| Crystal | Space group | System | Functional | Remark | Result | observed |
|---|---|---|---|---|---|---|
| anatase-type ZrO2 | I41/amd | (110) surface, 7.1 Å film | PBE | - | VBM depth below vacuum 5.7 eV | - |
| InGaPAs | No. 8 | (010) surface, 4.1 Å thin film | PBEsol | - | mean NN distance 2.384 Å; distance between the top and bottom atomic planes of the slab 2.999 Å; shortest nearest-neighbor distance 2.288 Å | - |
| TiNbCN | No. 123 | (110) surface, 4.4 Å thin film | PET-MAD-S 1.6 (machine-learned potential) | - | surface energy γ 1.6 J m⁻² | - |
| Hf3Ru3BiAs2 | No. 143 | neutral Hf vacancy (VHf), relative to the pure elements, supercell of 27 atoms | PBE | doubtful: it includes the strain energy of another functional's geometry | defect formation enthalpy ΔHf 0.4 eV | - |
| Ge2NBr | - | ultrathin sheet | SevenNet-0 (machine-learned potential) | - | formation energy per atom -0.1 eV per atom | - |
| Cd4SO3 | No. 215 | - | r2SCAN | doubtful: it includes the strain energy of another functional's geometry | formation energy per atom -1.0 eV per atom | - |
| rock salt HfN | No. 225 | (001) surface, 11.3 Å thin film | RPBE | - | calculated band-gap energy 0.0 eV | bulk HfN (Fm-3m): band gap = 0 eV (a metal, no gap) |
| CoI2 | No. 164 | ultrathin sheet, layer number N = 1 | rev-vdW-DF2 | - | magnetization M 0.3 μ_B/atom | - |
| Ta3Nb3C2N4 | No. 5 | - | BLYP | - | calculated band-gap energy 0.0 eV | - |
| RhCo | No. 166 | (11-20) surface, 5.3 Å thin film | PBE | - | density of states N(E) averaged over approximately EF ± 0.2 eV 1.249 states/eV per atom; spin polarization near EF -48.18 %; maximum atom-resolved spin moment 2.112 μ_B | - |
| Cd2SSe | P-4m2 | - | HSE06@PBE | - | calculated maximum gap around the Fermi energy 1.492 eV; calculated E_LUMO − E_HOMO 1.492 eV | - |
| GeSiO3 | R-3 | - | rev-vdW-DF2 | - | harmonic mean of the directional hole effective masses 0.592 m₀ | - |
| CoPd | No. 166 | (10-10) surface, 4.6 Å thin film | PET-OMat-S (machine-learned potential) | - | surface energy γ 1.7 J m⁻² | - |
| M'-YTaO4 | No. 13 | substitutional N impurity at the O site (NO) (3-fold site), 12.5% N-doped | LDA | - | M_tot per cell 1 μ_B; maximum atom-resolved spin moment 0.638 μ_B | - |
| alpha-SnO | - | - | MACE-MPA-0 (machine-learned potential) | doubtful: it includes the strain energy of another functional's geometry | formation energy per atom -1.4 eV per atom | formation enthalpy = -285.8 kJ/mol (romarchite) |
| TaW | No. 74 | (010) surface, 4.6 Å thin film | MACE-MPA-0 (machine-learned potential) | - | surface energy γ 2.8 J m⁻² | - |
| C54 TiSi2 | Fddd | (001) surface, 8.5 Å film | r2SCAN | - | surface energy γ 2.0 J m⁻² | - |
| GeSi2 | No. 156 | substitutional P impurity at the Si site (PSi) (next to 4 Si), 1 out of 16 | MS2 | doubtful: it includes the strain energy of another functional's geometry | energy of substitution 0.5 eV | - |
| HfSn2S4Se2 | - | neutral Se vacancy (VSe) (next to 3 Sn) in a sheet, supercell size: 27 atoms | HSE06 | doubtful | electron affinity 5.1 eV | - |
| ZrW2 | I41/amd | neutral W vacancy, under -2.4% of biaxial strain in the (001) plane, 24-atom cell | PBEsol | - | density of states N(E) averaged over approximately EF ± 0.4 eV 0.740 states/eV per atom | - |
| Ti2Sn | No. 194 | (11-20) surface, 7.0 Å thin film | PBEsol | - | work function 4.3 eV | - |
| TaWN2 | No. 156 | (11-20) surface, 4.5 Å thin film | LDA | doubtful: it includes the strain energy of another functional's geometry | surface energy γ 1.9 J m⁻² | - |
| wurtzite AlP | P63mc | (11-20) surface, 11.7 Å film | r2SCAN | - | calculated band-gap energy 2.2 eV | bulk AlP (phase not stated): band gap = 2.5 eV (at 0 or 4 K) |
| AuCu I | - | - | PBE | - | density of states N(E) averaged over approximately EF ± 0.4 eV 0.295 states/eV per atom | - |